compound  space group  method  result
MgIn2SnN4  Pmn21  r²SCAN  density 6.03 g/cm³; energy above competing phases 2 meV/atom; cohesive energy 3.91 eV/atom
ZrReSi  P-62m  r²SCAN  density 10.56 g/cm³; cohesive energy 6.80 eV/atom; states at Fermi level 0.24 per eV per atom
orthorhombic ordered Hf0.25Zr0.75Si2  No. 25  r²SCAN  density 5.64 g/cm³; energy above competing phases 2 meV/atom; cohesive energy 5.70 eV/atom; states at Fermi level 0.21 per eV per atom
PbYTaO6  P21/c  r²SCAN  density 8.22 g/cm³; energy above competing phases 43 meV/atom; cohesive energy 6.20 eV/atom
trigonal TaHfC  No. 156  r²SCAN  density 13.79 g/cm³; energy above competing phases 78 meV/atom; cohesive energy 7.99 eV/atom; states at Fermi level 0.77 per eV per atom
hexagonal SnCuY  No. 186  r2SCAN+rVV10  density 7.07 g/cm³; energy above competing phases -73 meV/atom; cohesive energy 4.68 eV/atom; states at Fermi level 0.12 per eV per atom
Hg5Al2Te8  I-4m2  r2SCAN+rVV10  density 6.94 g/cm³; energy above competing phases 4 meV/atom; cohesive energy 2.38 eV/atom
Mn2WAl  Fm-3m  r²SCAN  density 9.34 g/cm³; energy above competing phases 93 meV/atom; cohesive energy 4.58 eV/atom; states at Fermi level 0.38 per eV per atom
NbMo2BC  Cmcm  r²SCAN  density 8.51 g/cm³; energy above competing phases 118 meV/atom; cohesive energy 6.69 eV/atom; states at Fermi level 0.36 per eV per atom
hexagonal ReW3C4  No. 187  r²SCAN  density 15.85 g/cm³; energy above competing phases 44 meV/atom; cohesive energy 7.84 eV/atom; states at Fermi level 0.16 per eV per atom
BeGa2SiAs4  I-42m  r²SCAN  density 4.76 g/cm³; energy above competing phases 14 meV/atom; cohesive energy 3.56 eV/atom
monoclinic Ti3ZrCdCa3O12  No. 3  r²SCAN  density 4.70 g/cm³; energy above competing phases 33 meV/atom; cohesive energy 6.30 eV/atom
tetragonal Zr2CsN3  No. 139  r²SCAN  density 5.98 g/cm³; cohesive energy 5.81 eV/atom
hexagonal Hf2BSb  No. 194  r²SCAN  density 11.03 g/cm³; energy above competing phases 69 meV/atom; cohesive energy 6.07 eV/atom; states at Fermi level 0.46 per eV per atom
orthorhombic Ga2BeGeN4  No. 31  r2SCAN+rVV10  density 5.61 g/cm³; energy above competing phases 18 meV/atom; cohesive energy 4.88 eV/atom
triclinic ThLuCaB3N6  No. 2  r²SCAN  density 6.78 g/cm³; energy above competing phases 20 meV/atom; cohesive energy 6.53 eV/atom